{"formula": "reaction Ir(C2H4)2(Cp)* → Ir(C2H4)(Cp)* + C2H4* on Ir(211) precovered with 5.5 H per nm²", "case": "cell cross-section 1.82 nm^2", "xc": "harmonic transition-state theory on rev-vdW-DF2", "remark": "this method missed its lab check on clean surfaces' barriers; an adsorbate's ring lies on the surface, and has nearly left its metal; may be too fast, as any rise to the separated fragments isn't counted", "log10 k_fwd (s⁻¹) at 200 °C": 9.0, "log10 k_fwd (s⁻¹) at 300 °C": 9.7, "log10 k_fwd (s⁻¹) at 400 °C": 10.2}
{"formula": "Rh(acac)(CO)2* → Rh(acac)(CO)* + CO* step on rhodium (211) bearing 5.6 Al per nm²", "case": "1.78 nm² cell, acac: acetylacetonate", "xc": "harmonic transition-state theory on RPBE//rev-vdW-DF2", "remark": "it may split as it lands; may be too fast, as any rise to the separated fragments isn't counted", "log10 k_fwd (s⁻¹) at 200 °C": 8.7, "log10 k_fwd (s⁻¹) at 300 °C": 9.4, "log10 k_fwd (s⁻¹) at 400 °C": 9.9}
{"formula": "bond-breaking step MoO2Br2* → MoOBr2* + O* on aluminum-precovered molybdenum (321), 5.4 Al nm⁻²", "case": "cell cross-section 1.11 nm^2", "xc": "harmonic transition-state theory on r²SCAN+rVV10//rev-vdW-DF2", "remark": "the same calculation in rev-vdW-DF2 missed its lab check on clean surfaces' barriers; it may split as it lands; may be too fast, as any rise to the separated fragments isn't counted", "log10 k_fwd (s⁻¹) at 200 °C": 8.5, "log10 k_fwd (s⁻¹) at 300 °C": 9.3, "log10 k_fwd (s⁻¹) at 400 °C": 9.9}
{"formula": "the reaction HCOOH* → CHOH* + O* on Ru(0001) precovered with 1.9 (Cp) per nm²", "case": "1.59 nm² cell", "xc": "harmonic transition-state theory on rev-vdW-DF2", "remark": "this method missed its lab check on clean surfaces' barriers", "log10 k_fwd (s⁻¹) at 200 °C": 4.9, "log10 k_fwd (s⁻¹) at 300 °C": 6.2, "log10 k_fwd (s⁻¹) at 400 °C": 7.1}
{"formula": "CH3NH* dissociation to CH3N* + H* on the RuAl(110) surface exposing both Al and Ru", "xc": "harmonic transition-state theory on RPBE//rev-vdW-DF2", "log10 k_fwd (s⁻¹) at 200 °C": 6.2, "log10 k_fwd (s⁻¹) at 300 °C": 7.4, "log10 k_fwd (s⁻¹) at 400 °C": 8.3, "log10 k_b (s⁻¹ per site, unit coverages) at 300 °C": 1.0}